First-principles data

Li2(O2)Br2 in C2/m | r2SCAN+rVV10 | volume 20 Å³ per atom